* Sn adsorbed on free-standing single-layer 2H-MoS2: HSE06 (remark: such values missed their lab check) transition level above valence band (+2/+1) 0.18 eV, transition level below conduction band (+2/+1) 2.04 eV, transition level relative to the vacuum level (+2/+1) -6.19 eV, transition level above valence band (+1/0) 1.31 eV, transition level below conduction band (+1/0) 0.91 eV, transition level relative to the vacuum level (+1/0) -5.06 eV